Simulation summary

At the LAK on r2SCAN geometries level, an O atom (bonded to 2 In, 1 Ga and 1 Zn; 2.36 Å from the defect) at an O vacancy (charge 0; the missing O was bonded to 2 In and 1 Ga; nearest metals In at 1.9 Å, In at 2.0 Å, Ga at 2.9 Å, Zn at 3.9 Å and Zn at 4.0 Å) in reduced-density amorphous InGaZnO4 (ρ = 5.53 g cm⁻³) (remark: such values missed their lab check; a learned potential made the glass; the sign means little, as η is near 1) shows a quadrupole coupling C_Q of ¹⁷O of -2.54 MHz.